[LDA] trigonal ordered MoReS₀.₅Se₃.₅ (P3m1, #156): density of states within about 0.4 eV of the Fermi energy = 0.592 states/eV per atom
[PBE] Hf₃Se₅Te, two-dimensional crystal, uniaxial strain of +1.6% parallel to the shortest primitive vector, no Poisson relaxation: ionization potential (IP) = 5.35 eV